DFT results

compound; space group; system; functional; remark; ⁶⁷Zn Fermi contact parameter a [MHz]; ⁶⁷Zn anisotropic hyperfine constant b (A∥ = a + 2b) [MHz]
wurtzite ZnO; P63mc; Ru on Zn's site, charge +3, spin 1/2, about Cs symmetry, nucleus: Zn with 4 O at 1.96 to 2.08 Å, 3.42 Å from the atom with the most spin; PBEsol on HSE06 geometries; the isotropic part lacks core polarization; 7.10; 1.26
InGaZnO4; P2/m; W on In's site next to a vacancy of Ga, Ga and Zn ordered in rows, charge +1, spin 1/2, on the In site with 6 O at a mean 2.19 Å, about C1 symmetry, nucleus: Zn with 4 O at 1.95 to 2.00 Å, 1.96 Å from the atom with the most spin; DD-PBE0 on HSE06 geometries; "not fully relaxed; the isotropic part lacks core polarization"; -18.3; -2.02